According to HSE, the N_O defect in a-In-Zn-O (In/Zn = 2/1) (O site with Zn–O = 1.90 Å and In–O = 2.05, 2.08 Å before defect formation) (remark: a learned potential made the glass; not checked against measurements, and a related check on crystals missed; one site in one model; includes a lasting rearrangement of the glass) has a ΔE for filling V_O with ½N<sub>2</sub> (q = 0 → -1, E<sub>F</sub> = E<sub>CBM</sub>, negative if favorable) of 1.18 eV and a ΔE for filling V_O with ½N<sub>2</sub> (q = +2 → -1, E<sub>F</sub> = E<sub>CBM</sub>, negative if favorable) of 1.76 eV. At the r²SCAN level, the Σ27 (115)[1-10] symmetric tilt grain boundary in rock-salt TiN shows a r<sub>void</sub>,max (void center to nearest nucleus) of 2.54 Å.